First-principles data

Q: What does r2SCAN meta-GGA give for TlPd2Te3 [No. 164]?
A: The formation enthalpy is -0.41 eV/atom.

Q: What does r2SCAN meta-GGA give for Li7Mg2 [No. 164]?
A: The V/N is 20.6 Å^3/atom.

Task: estimate the r2SCAN meta-GGA result for Ca2In2S5 [No. 164].
Answer: shear modulus 16 GPa and Young's modulus (Y) 42 GPa

Q: What does r2SCAN meta-GGA give for TiAu2 [I4/mmm]?
A: The maximum atomic magnetic moment μ_max is 0.66 μ_B, the volume magnetization μ0M is 0.00 T, the magnitude of the spin polarisation of the Fermi-level density of states is 0.00 % and the energy by which FM order is favored over the best competing order is -19 meV per magnetic atom.